Simulation summary

Crystal  Symmetry  System  Functional  Remark  Result
MgCd5Ir4Ag2  I4/mmm  -  HSE06  -  E_form 0.0 eV per atom
Ag₂CuRu  P4mm, no. 99  -  PBEsol  -  calculated bandgap 0.0 eV
magnesium molybdate  Cmcm, no. 63  -  PBEsol  -  transverse wave speed cT in a polycrystalline solid 3.241 km s⁻¹; Debye temperature from elastic wave velocities 453.5 K
ZnGaAlS₂O₂  C2, no. 5  (001) plane strained biaxially by -1%  PBEsol  without LO-TO splitting  ω_max(Γ) 697 1/cm